Computed values

Task: estimate the r2SCAN result for Al4NP3 (#221) (remark: doubtful: the cell and its end members may not have kept one structure).
Answer: energy of mixing from AlN and AlP in the Fm-3m structure 409.0 meV/atom